DFT results

| formula | space group | system | theory | result |
|---|---|---|---|---|
| CdZn2Te3 | C2221 | - | r2SCAN | theoretical widest band gap in the vicinity of the Fermi level 1.509 eV; theoretical gap between the highest occupied and lowest unoccupied levels 1.509 eV |
| Ti2NbSi6(0 0 1) | C222 | 6.6 Å thin film | PBEsol | work function Φ 3.91 eV |
| Sc3InAl2N6 | Cm | - | MACE-MPA-0 (machine-learned potential) | V/N 13.4 Å3/atom |
| Ba3CaRu4O12 | Amm2 | - | PBEsol+DMFT | largest screened d-shell local moment in the paramagnetic phase 1.072 μB; largest unscreened (instantaneous) d-shell local moment 1.793 μB; quasiparticle mass enhancement 2.240 |
| Ca2Mg5Y | I4/mmm | neutral Ca self-interstitial (Ca_{i}), 32-site supercell, all Δμ = 0 relative to the elemental phases | MACE-MPA-0 (machine-learned potential) | ΔEf 1.50 eV |
| α-V2O5 | Pmmn | As substituting for O (2-fold site), 1 in 20 | SCAN+rVV10 | cell spin magnetic moment 5 μB; maximum local spin moment 1.013 μB |
| TaSn2S2Se4 | P3m1 | - | HISS | electronic DOS in a window of about ±0.4 eV centered on the Fermi energy 0.191 states/eV per atom |
| LaPd2SbP | Cmme | Li on the Pd site (Li_{Pd}) (5-fold site), 1 in every 12 substituted | PBEsol | ΔE_sub 0.83 eV |
| Zr3InC | C2/m | neutral Zr monovacancy (V_{Zr}) (14-fold site), 30-atom simulation cell | r2SCAN | electronic DOS in a window of about ±0.4 eV centered on the Fermi energy 0.555 states/eV per atom |
| HgGeSe(1 1 0) | Pmn21 | 6.6 Å thin film | PBEsol | EA 4.14 eV |
| LaRh4Sn6(0 0 1) | I-42m | 9.6 Å thin film | HSEsol | work function Φ 4.60 eV |
| RuCo8S8 | I4/mmm | Se substituting for S (4-fold site), 1 in 16 | PBEsol | ΔE_sub 0.78 eV |